Within r²SCAN, a Zn atom (bonded to 5 O and 1 H; to 5 O without the defect; 1.75 Å from the defect) at an O vacancy holding two H (charge 0; as two H on metals; the missing O was bonded to 1 In, 1 Ga and 1 Zn; nearest metals Zn at 2.1 Å, In at 2.1 Å, Zn at 2.7 Å, Ga at 3.0 Å and Ga at 3.1 Å) in a-InGaZnO₄ obtained at a quenching rate of 3 K ps⁻¹ (remark: not checked against measurements; a learned potential made the glass; with the core hole its sign may differ) is found to have an initial-state zinc 1s core-electron binding energy minus its mean value in the film without defects of -0.01 eV and a Zn 1s BE shift (initial state only, same atom, defective minus pristine) of -0.19 eV. Within r²SCAN, a Zn atom (bonded to 5 O; 3.85 Å from the defect) at an O vacancy holding one H (charge +1; as H on metal; the missing O was bonded to 2 Ga and 1 Zn; nearest metals Zn at 1.9 Å, Ga at 1.9 Å, Ga at 1.9 Å, Ga at 3.2 Å and Ga at 3.4 Å) in amorphous indium gallium zinc oxide with an atomic ratio of In:Ga:Zn = 1:1:4 (remark: not checked against measurements; a learned potential made the glass; without the cell's charged background, about 0.2 eV higher per unit of positive charge; with the core hole its sign may differ) is found to have an initial-state zinc 1s core-electron binding energy minus its mean value in the film without defects of -0.58 eV and a Zn 1s BE shift (initial state only, same atom, defective minus pristine) of 0.00 eV. A Zn atom (bonded to 4 O; 2.66 Å from the defect) at interstitial H (charge -1; as a hydroxyl; nearest metals Zn at 2.7 Å, Ga at 2.7 Å, Zn at 2.7 Å, In at 2.8 Å and In at 3.0 Å) in amorphous indium gallium zinc oxide with an atomic ratio of In:Ga:Zn = 4:2:3 was studied in r²SCAN (remark: not checked against measurements; a learned potential made the glass; metals trap two of the electrons, and in HSE06 such forms are almost never as stable as charge +1; includes a lasting rearrangement of the glass; without the cell's charged background, about 0.2 eV higher per unit of positive charge; with the core hole its sign may differ), where its initial-state zinc 1s core-electron binding energy minus its mean value in the film without defects equals 0.00 eV and its Zn 1s BE shift (initial state only, same atom, defective minus pristine) equals -0.13 eV. A Zn atom (bonded to 4 O; 3.12 Å from the defect) at an O vacancy (charge 0; the missing O was bonded to 2 In and 1 Ga; nearest metals In at 2.0 Å, In at 2.4 Å, Ga at 2.6 Å, Zn at 3.1 Å and In at 3.8 Å) in amorphous indium gallium zinc oxide with an atomic ratio of In:Ga:Zn = 1:1:2 was studied in r²SCAN (remark: not checked against measurements; a learned potential made the glass; with the core hole its sign may differ), where its initial-state zinc 1s core-electron binding energy minus its mean value in the film without defects equals -0.13 eV and its Zn 1s BE shift (initial state only, same atom, defective minus pristine) equals -0.03 eV. A Zn atom (bonded to 4 O; 2.89 Å from the defect) at an O vacancy holding one H (charge -1; as H on metal; the missing O was bonded to 1 Ga and 3 Zn; nearest metals Zn at 1.4 Å, Zn at 1.4 Å, Zn at 1.6 Å, Zn at 3.4 Å and Zn at 3.4 Å) in amorphous indium gallium zinc oxide with an atomic ratio of In:Ga:Zn = 1:3:6 was studied in r²SCAN (remark: not checked against measurements; a learned potential made the glass; metals trap two of the electrons, and in HSE06 such forms are almost never as stable as charge +1; without the cell's charged background, about 0.2 eV higher per unit of positive charge; with the core hole its sign may differ), where its initial-state zinc 1s core-electron binding energy minus its mean value in the film without defects equals 0.09 eV and its Zn 1s BE shift (initial state only, same atom, defective minus pristine) equals -0.07 eV.